formula & space group & case & theory & remark & result \\
\hline
Ca3Pt2In3 & P-62m & (10-10) surface, 12.7 Å film & r2SCAN meta-GGA & - & work function 2.95 eV \\
CrB-type yttrium monosilicide & - & As$_{Si}$, 1 out of 16 & DFT-LDA & - & DOS within ~0.4 eV of E$_{F}$ 0.539 states/eV per atom \\
Li$_{2}$TaVS$_{4}$ & Amm2, #38 & - & HSE06 hybrid DFT & - & computed band-gap energy 0.32 eV \\
WMoCr(100) surface & P4/nmm, #129 & t$_{film}$ = 4.6 Å & r2SCAN meta-GGA & - & nearest-neighbor distance averaged over all atoms 2.473 Å; slab thickness between the outermost nuclei 2.919 Å; shortest interatomic contact 2.298 Å \\
ordered Ta$_{2}$W$_{0.5}$Mo$_{2.5}$ & P4/mmm, #123 & - & WC & - & DOS within ~0.2 eV of E$_{F}$ 0.543 states/eV per atom \\
SrCa3Cu4 & P3m1 & - & HSE06 hybrid DFT & doubtful: it includes the strain energy of another functional's geometry & E$_{f}$ -0.08 eV/atom \\
Ti$_{3}$Sb(101) surface & I4/mcm, #140 & t$_{film}$ = 4.6 Å & r²SCAN+SOC & - & DOS within ~0.2 eV of E$_{F}$ 0.941 states/eV per atom \\
Mg$_{2}$ZrSnO$_{6}$ & R3, #146 & neutral V$_{Mg}$ (site 1 of 2), relative to the pure elements, supercell of 40 atoms & LAK & doubtful: it includes the strain energy of another functional's geometry & defect formation enthalpy ΔH$_{f}$ 9.47 eV \\
Sr2Ag & Pnma & - & rev-vdW-DF2 & doubtful: it includes the strain energy of another functional's geometry & E$_{f}$ -0.20 eV/atom \\
CsRbNb$_{2}$N$_{4}$ & F$\bar{4}$3m, #216 & - & HSEsol & doubtful & directionally averaged hole effective mass (harmonic mean) 0.474 m0 \\
Ti$_{2}$RuCoSi$_{2}$ & Pmn2$_{1}$, #31 & - & r²SCAN+rVV10 & - & E$_{f}$ -0.81 eV/atom \\
CaSc$_{2}$Pt$_{3}$ & P4/mmm, #123 & Ag$_{Pt}$ (14-fold site), 1 out of 12 & r2SCAN meta-GGA & - & DOS within ~0.4 eV of E$_{F}$ 0.503 states/eV per atom \\